Simulation summary

Within TASK, KRb₃Se₂ [#115] is found to have an electron effective mass of 0.41 m0.

Within PBEsol, CuPt₈ [#139] is found to have a formation energy from the elements of -0.04 eV/atom.

orthorhombic NiGe [Pnma] was studied in rMS-RPBEl, where its density of states N(E) averaged over approximately EF ± 0.2 eV equals 0.314 states/eV per atom.

CdRbSbBr₃Cl₃ [#1] was studied in PBEsol, where its average electronic part of the relative permittivity equals 3.477 and its long-wavelength refractive index n∞ averaged over polarisation directions equals 1.865.